BiLaO3 in R3c, -1% uniaxial deformation along [0001] by LDA → volume per atom 16.3 Å³/atom
Nb3Ti4ZrN8 in R3m, at 10 GPa by LDA → volume per atom 9.6 Å³/atom